According to r²SCAN, InHfTaO6 (space group P42nm) has an electronic permittivity by r2SCAN of 4.57.

At the r²SCAN level, Mg₂B₂O₅ (space group P1̄) shows an electronic permittivity by r2SCAN of 2.69.